Computed values

* monolayer magnesium iodide stacked on monolayer zirconium trisulfide: r²SCAN+rVV10 binding energy E_b 12.1 meV Å⁻², van der Waals gap 3.65 Å, interface dipole energy -0.0338 eV
* tetragonal BaNb4O6(100) with a tetragonal tin(110) overlayer, lattice match 3: r²SCAN+rVV10 work of separation 1.71 J m⁻², shortest film–substrate distance 2.81 Å, contact potential difference Φ(Sn) − Φ(BaNb4O6) 1.22 eV
* interface of InxGa1−xAs (x = 0.125) with GaAs1−xPx (x = 0.4375), coherently strained to (001)-oriented GaAs: HSE06 with spin–orbit coupling ΔE_c (GaAs0.5625P0.4375 relative to In0.125Ga0.875As) 0.397 eV, ΔE_v (In0.125Ga0.875As relative to GaAs0.5625P0.4375) 0.186 eV, computed bandgap of In0.125Ga0.875As 1.09 eV, computed bandgap of GaAs0.5625P0.4375 1.67 eV
* P21/m Zn3Mo2O9(001) on Fd-3m Ge(111): r²SCAN+rVV10 with HSE06 band edges ΔE_v (Zn3Mo2O9 relative to Ge) -3.13 eV, ΔE_c (Zn3Mo2O9 relative to Ge) 0.603 eV
* I-42d ZnGeP2(110) on R-3m CaCN2(01-12): r²SCAN+rVV10 with HSE06 band edges ΔE_v (ZnGeP2 relative to CaCN2) 2.16 eV, ΔE_c (ZnGeP2 relative to CaCN2) -0.827 eV
* tetragonal digallium pentatelluride (100) with a monoclinic bismuth diselenide (10-1) overlayer: r²SCAN+rVV10 work of separation 0.260 J m⁻², shortest film–substrate distance 2.57 Å, interface dipole potential 0.0866 eV
* cubic MgWRh2 (No. 225): r2SCAN formation enthalpy -0.14 eV per atom
* tetragonal silver indium sulfide (101) with a β-TeO3(01-12) overlayer: r²SCAN+rVV10 work of separation 1.47 J m⁻², shortest film–substrate distance 1.58 Å, interface dipole potential 2.38 eV
* Ga in Ni at 600 K: r2SCAN free energy of grain boundary segregation -0.233 eV, segregation energy at the most favourable site -0.244 eV, change in crystal volume due to one solute atom 2.24 Å3
* cubic copper tantalum sulfide (100)/tetragonal strontium tungstate (001): r²SCAN+rVV10 with HSE06 band edges ΔE_v (Cu3TaS4 relative to SrWO4) 2.91 eV, ΔE_c (Cu3TaS4 relative to SrWO4) -0.189 eV
* orthorhombic barium metasilicate (001) with a rhombohedral LaCuO3(01-12) overlayer: r²SCAN+rVV10 (remark: this method failed a lab check: work of separation) work of separation 1.03 J m⁻²
* trigonal hafnium disulfide (0001)/cubic silicon(110), lattice match 2: r²SCAN+rVV10 with HSE06 band edges ΔE_v (HfS2 relative to Si) -0.557 eV, ΔE_c (HfS2 relative to Si) 0.173 eV
* Fm-3m Al(111) on I41/a CaWO4(101): r²SCAN+rVV10 (remark: this method failed a lab check: work of separation) work of separation 0.605 J m⁻²
* monolayer Bi2Te2S stacked on monolayer indium monoselenide: HSE06 with r²SCAN's spin-orbit shift computed bandgap of InSe 2.39 eV
* cubic aluminum phosphide (110)/orthorhombic InGaN2(100) [wurtzite (11-20)]: r²SCAN+rVV10 with HSE06 band edges ΔE_v (AlP relative to InGaN2) 0.597 eV, ΔE_c (AlP relative to InGaN2) 1.27 eV
* Pmc21 ScAlN2(010) [wurtzite (10-10)] on Pm-3m BaSnO3(110): r²SCAN+rVV10 work of separation 1.72 J m⁻², shortest film–substrate distance 2.18 Å, interface dipole potential -0.997 eV
* trigonal GST(0001)/trigonal magnesium iodide (0001): r²SCAN+rVV10 with HSE06 band edges ΔE_v (Ge2Sb2Te5 relative to MgI2) 2.24 eV, ΔE_c (Ge2Sb2Te5 relative to MgI2) -1.57 eV
* cubic In4Bi3Sb (No. 215): r2SCAN W_ad on MgO(001) (r2SCAN) 0.22 J m⁻², r2SCAN adhesion-to-cohesion ratio on the (001) surface of MgO 0.25
* fcc aluminum(111) contact on orthorhombic disilicon dinitride oxide (100): r²SCAN+rVV10 with HSE06 band edges (remark: this method failed a lab check: a barrier's change between two metals on one substrate) φ_Bn 3.39 eV, φ_Bp 3.26 eV
* P21/c Pt5Se4(001) on Fm-3m YH2(111): r²SCAN+rVV10 work of separation 1.81 J m⁻², shortest film–substrate distance 1.76 Å, contact potential difference Φ(Pt5Se4) − Φ(YH2) 2.32 eV
* Im-3m Nb(110) on P-4m2 AlGaAs2(100) [zincblende (110)]: r²SCAN+rVV10 shortest film–substrate distance 2.50 Å, interface dipole potential 0.353 eV
* hafnium oxide (010) [Pbca] with a fcc copper(100) overlayer: r²SCAN+rVV10 (remark: this method failed a lab check: work of separation) work of separation 1.52 J m⁻²
* P63/mmc Nb4AlC3(0001) on C2/c Bi2Se3O10(100), fit 3: r²SCAN+rVV10 with HSE06 band edges (remark: this method failed a lab check: a barrier's change between two metals on one substrate) φ_Bn 1.53 eV, φ_Bp 3.17 eV
* tetragonal AuNpN (No. 129): r2SCAN ε_misfit (best symmetry-preserving match on diamond(001)) 8.8 %, minimum matching area A_min on diamond(001) for a misfit tolerance of 2% 32 Å², ε_misfit for the best simple lattice match to diamond(001) without symmetry breaking 8.8 %, epitaxial strain on diamond(001) (best simple lattice match) 8.8 %